transition-state theory on rev-vdW-DF2//r²SCAN+rVV10 run on amorphous HfO2 surface bearing 6.7 OH groups per nm², reaction O-H* + Ru(EtCp)2 → O-Ru(EtCp)* + EtCpH (Ru(EtCp)2 = bis(ethylcyclopentadienyl)ruthenium) at a full inhibitor layer of ethanol (bound by EtOH + OH* → C2H5O* + H2O; 5.9 per nm²), less one molecule per cell,, lateral cell area 1.19 nm², under 10 Pa of gas (remark: not checked against measurements; an unconfirmed saddle; one patch of a glass that a learned potential made; with estimated vibrations) finished: activation energy for reaction out of the adsorbed state from the Arrhenius equation at 250 °C = 2.62 eV, log10 of the forward rate constant from the adsorbed state (s⁻¹) at 250 °C = -12.7, base-10 logarithm of the reactive sticking coefficient, 250 °C = -25.3
transition-state theory on rev-vdW-DF2//r²SCAN+rVV10 run on clean (111) facet of Cu, reaction EtOH → OEt* + H* (by O-H scission; EtOH = ethanol), lateral cell area 0.88 nm², under 10 Pa of gas (remark: this method missed its lab check on sticking probabilities) finished: activation energy for reaction out of the adsorbed state from the Arrhenius equation at 250 °C = 0.99 eV, log10 of the forward rate constant from the adsorbed state (s⁻¹) at 250 °C = 3.4, lg(k_rev/s⁻¹), T = 250 °C = 3.3, base-10 logarithm of the reactive sticking coefficient, 250 °C = -9.0
transition-state theory on ωB97M-V//r²SCAN+rVV10 run on amorphous SiO2 surface bearing 4.1 OH groups per nm², reaction C2H2N3* + H2 → triazole + H* at a full inhibitor layer of 1,2,4-triazole (bound by triazole + OH* → C2H2N3* + H2O; 3.4 per nm²), lateral cell area 1.45 nm², under 10 Pa of gas (remark: r2SCAN+rVV10 missed its lab check on layers' densities and losses; one patch of a glass that a learned potential made; the slab has a lower form) finished: activation energy for reaction out of the adsorbed state from the Arrhenius equation at 250 °C = 1.55 eV, log10 of the forward rate constant from the adsorbed state (s⁻¹) at 250 °C = -4.4, lg(k_rev/s⁻¹), T = 250 °C = -1.2, Arrhenius desorption energy E_des of the gaseous product, T = 250 °C = 0.65 eV, log10[k_des(product) (s⁻¹)] at 250 °C = 10.0, base-10 logarithm of the reactive sticking coefficient, 250 °C = -17.6
transition-state theory on optB88-vdW//r²SCAN+rVV10 run on bare Ru(0001), reaction Ru(EtCp)(NC4H4) → C11H12NRu* + H* (by C-H scission; Ru(EtCp)(NC4H4) = (ethylcyclopentadienyl)(pyrrolyl)ruthenium) at a full inhibitor layer of aniline (bound by aniline → C6H6N* + ½ H2; 1.9 per nm²), 1.57 nm² cell, gas at 10 Pa (remark: not checked against measurements; a spectator ligand has slipped on or left its metal; the inhibitors move aside, over an unknown barrier; with estimated vibrations) finished: activation energy for reaction out of the adsorbed state from the Arrhenius equation at 250 °C = 0.92 eV, log10 of the forward rate constant from the adsorbed state (s⁻¹) at 250 °C = 4.2, base-10 logarithm of the reactive sticking coefficient, 250 °C = 0.0
transition-state theory on HSE06-D3(BJ)//r²SCAN+rVV10 run on amorphous Al2O3 surface bearing 7.2 OH groups per nm², reaction [C6H5O]* + MoCl5 → Cl* + [C6H5O]MoCl4 at a full inhibitor layer of phenol (bound by phenol + OH* → C6H5O* + H2O; 3.6 per nm²), lateral cell area 1.11 nm², under 10 Pa of gas (remark: not checked against measurements; from a constrained structure, not a true saddle; its electronic state is in doubt; one patch of a glass that a learned potential made; the constraint may raise the top; the products lie above the transition state; the slab has a lower form; with estimated vibrations) finished: activation energy for reaction out of the adsorbed state from the Arrhenius equation at 400 °C = 0.98 eV, log10 of the forward rate constant from the adsorbed state (s⁻¹) at 400 °C = 3.0, base-10 logarithm of the reactive sticking coefficient, 400 °C = -8.9
transition-state theory on optB88-vdW//r²SCAN+rVV10 run on a-Si3N4 with 4.3 NH2/nm² and 4.3 NH/nm², reaction N-H* + AlMe2(OiPr) → N-AlMe2* + iPrOH (AlMe2(OiPr) = isopropoxodimethylaluminium), lateral cell area 1.16 nm², under 10 Pa of gas (remark: r2SCAN+rVV10 missed its lab check on sticking probabilities; a lower path may exist; its edge-sharing tetrahedra may be unusually reactive; one patch of a glass that a learned potential made; the slab has a lower form) finished: activation energy for reaction out of the adsorbed state from the Arrhenius equation at 250 °C = 0.56 eV, log10 of the forward rate constant from the adsorbed state (s⁻¹) at 250 °C = 7.2, lg(k_rev/s⁻¹), T = 250 °C = 10.3, base-10 logarithm of the reactive sticking coefficient, 250 °C = 0.0
transition-state theory on r²SCAN+rVV10 run on clean (110) facet of W, reaction Hf(NMe2)4 → C8H23HfN4* + H* (by C-H scission; Hf(NMe2)4 = tetrakis(dimethylamido)hafnium) at a full inhibitor layer of benzaldehyde (bound by benzaldehyde → C7H5O* + ½ H2; 2.0 per nm²), lateral cell area 1.48 nm², under 10 Pa of gas (remark: not checked against measurements; with estimated vibrations) finished: activation energy for reaction out of the adsorbed state from the Arrhenius equation at 250 °C = 0.52 eV, log10(ν / s⁻¹) of the reaction out of the adsorbed state at 250 °C = 13.1, log10 of the forward rate constant from the adsorbed state (s⁻¹) at 250 °C = 8.1, lg(k_rev/s⁻¹), T = 250 °C = 3.2, base-10 logarithm of the reactive sticking coefficient, 250 °C = -5.6